Calculated properties

N substituting for O next to N substituting for O in hexagonal La2O3 in P-3m1 (charge +3, spin 1/2, on the O site with 4 La at a mean 2.39 Å and the O site with 4 La at a mean 2.39 Å, about Ci symmetry, nucleus: La with 6 O at 2.35 to 3.04 Å and 2 N at 2.58 to 2.61 Å, 2.58 Å from the atom with the most spin, mean of 2 alike) was studied in r2SCAN on HSE06 geometries (remark: the isotropic part lacks core polarization), where its isotropic ¹³⁹La hyperfine coupling a equals -31.5 MHz and its axial ¹³⁹La hyperfine coupling b (A∥ = a + 2b) equals 8.55 MHz.

Within DFT-r2SCAN, La on Ti's site in Ti2CN in I41/amd (an ordered alloy) is found to have a Bader charge of La of 1.51 e, a magnetic moment of La of 0 μB, a relaxation volume of 18.3 Å³, a shortest La-N distance of 2.31 Å and a shortest La-C distance of 2.34 Å.

Within TASK on r2SCAN geometries, wurtzite CdS (P6₃mc) containing 1.2×10²¹ cm⁻³ of Ga on the Cd site (6.25% substitution) (neutral dopants in a periodic supercell, lattice constants fixed at the undoped r2SCAN+rVV10 values, without SOC) (remark: not checked against measurements) is found to have a shift on doping of the lowest level into which the conduction band edge splits of -0.405 eV, a spectral weight of the lowest level into which the conduction band edge splits of 73 %, a shift on doping of the second-lowest level into which the conduction band edge splits of 0.545 eV and a spectral weight of the second-lowest level into which the conduction band edge splits of 24 %.

Within HSE06 on r2SCAN+rVV10 geometries, a single layer of SnS-type PbGeSSe with Ge and Se in the upper sublayer and Pb and S in the lower sublayer (coherent reversal path at constant lattice) (remark: not checked against measurements; not at this method's own saddle) is found to have a switching barrier of 83.99 meV per 4-atom cell.